First-principles data

Within r²SCAN+rVV10, the band of the torsion of OH bonded to Hf (one mode per cell) at the reacting site after the step Hf-O-H* + HfCl4 → Hf-O-HfCl3* + HCl (earlier: HfCl4 binds at O-H and loses Cl as HCl, then H2O replaces the grafted group's Cl with OH, releasing HCl (three times)) on hydroxylated (101) face of α-cristobalite SiO2 with 4.9 OH nm⁻² present as single silanols (cell area 1.6 nm²) (remark: not checked against measurements; the product may have lower forms; less sure, as it couples to atoms that were held) is found to have an infrared intensity per cell for polarization perpendicular to the surface of 7.2 km/mol. Within rev-vdW-DF2, the band of the antisymmetric Si-H stretch of SiH3 bonded to Si (one mode per cell) at the reacting site after the step Si2H6(g) → Si2H5* + H* (at the two atoms of one dimer (bare Si and bare C)) on silicon (001) (clean, 2x1 reconstruction) (cell area 2.4 nm²) (remark: not checked against measurements; the product may have lower forms) is found to have an infrared intensity per cell for polarization perpendicular to the surface of 41 km/mol. The band of the bend of OH bonded to two Hf (the lower in wavenumber of 2 such; 3 modes per cell) on hydroxylated monoclinic HfO2(-111), with 2.3 terminal OH and 2.3 bridging OH per nm² (1.3 nm² cell) was studied in DFT-PBEsol (remark: not checked against measurements), where its infrared intensity per cell for polarization perpendicular to the surface equals 78 km/mol. Within r²SCAN+rVV10, the band of the bend of NH bonded to two Si (mixed with the antisymmetric Si-N stretch of NH bonded to two Si; one mode per cell) at the reacting site after the step N-H* + Hf(NEtMe)4 → N-Hf(NEtMe)3* + HNEtMe on β-phase Si3N4 (0001) surface with areal densities of 6.0 NH2/nm² and 6.0 NH/nm² (cell area 1.5 nm²) (remark: not checked against measurements; the product may have lower forms) is found to have an infrared intensity per cell for polarization perpendicular to the surface of 20 km/mol. The band of the rock of NH2 bonded to Al and N (mixed with the twist of NH2 bonded to Al and N; one mode per cell) at the reacting site after the step N2H4(g) → N2H3* + H* (at two bonded surface atoms (bare Al and bare N)) on clean AlN(10-10) (cell area 1.2 nm²) was studied in DFT-PBEsol (remark: not checked against measurements; the product may have lower forms), where its infrared intensity per cell for polarization perpendicular to the surface equals 0.1 km/mol. Within r²SCAN+rVV10, the band of the Ge-H stretch of GeH bonded to three Ge (3 modes per cell) at the reacting site before the step O-H* + HfCl4 → O-HfCl3* + HCl on Ge(100)-(2×1) surface made up of H–Ge–Ge–OH dimers with all OH groups on one side of the row (cell area 1.3 nm²) (remark: not checked against measurements; this method's intensities are noisy on Si and Ge, and weak ones by twofold or more) is found to have an infrared intensity per cell for polarization perpendicular to the surface of 70 km/mol. The band of the Ga-O stretch of OH bonded to Ga (the higher in wavenumber of 2 such; one mode per cell) on amorphous InGaZnO4 with 6.9 OH/nm² (cell area 1.2 nm²) was studied in DFT-PBEsol (remark: not checked against measurements; one small patch, and a learned potential made the glass), where its infrared intensity per cell for polarization perpendicular to the surface equals 19 km/mol. The band of the antisymmetric Mo-N stretch of NH2 bonded to two Mo (one mode per cell) at the reacting site after the step NH3 → NH2* + H* (NH3 dissociates at a bond to H) on Mo(110) (clean) (cell area 1.1 nm²) was studied in rev-vdW-DF2 (remark: not checked against measurements; the product may have lower forms), where its infrared intensity per cell for polarization perpendicular to the surface equals 0.0 km/mol. The band of the symmetric Si-H stretch of SiH3 bonded to O (one mode per cell) at the reacting site after the step O-H* + SiH3(NSi2H6) → O-SiH3* + disilazane on hydroxylated α-Al2O3(0001) slab bearing 15.3 bridging OH per square nanometer of surface (cell area 1.4 nm²) was studied in DFT-PBEsol (remark: not checked against measurements; the product may have lower forms), where its infrared intensity per cell for polarization perpendicular to the surface equals 23 km/mol. Within rev-vdW-DF2, the band of the umbrella of CH3 bonded to C (one mode per cell) at the reacting site after the step EtSH → SEt* + H* (EtSH dissociates at a bond to H) on Ru(0001) (clean) (cell area 1.0 nm²) (remark: not checked against measurements; the product may have lower forms) is found to have an infrared intensity per cell for polarization perpendicular to the surface of 0.1 km/mol. The band of the bend of SiH bonded to Ge and two Si (2 modes per cell) at the reacting site after the step SiH2Cl2(g) → SiHCl2* + H* (at the two atoms of one dimer (bare Si and bare Si)) on clean Si0.75Ge0.25(001)-2×1 (2.4 nm² cell) was studied in DFT-PBEsol (remark: not checked against measurements; the product may have lower forms; rough, from few k-points), where its sum of the two in-plane components of the infrared intensity per cell equals 550 km/mol. Within rev-vdW-DF2, the band of the rock of SiH3 bonded to Si (2 modes per cell) at the reacting site after the step Si2H6(g) → Si2H5* + H* (at the two atoms of one dimer (bare Si and bare Si)) on clean Si0.25Ge0.75(001)-2×1 (cell area 2.5 nm²) (remark: not checked against measurements; the product may have lower forms) is found to have an infrared intensity per cell for polarization perpendicular to the surface of 4.4 km/mol.